formula  system  method  distance from the B atom to its nearest neighbour, S (charge +3) [Å]  distance from the B atom to its nearest neighbour, S (charge +1) [Å]
B1 PbS  B interstitial (Bᵢ)  hybrid DFT (HSE06)  1.96  1.90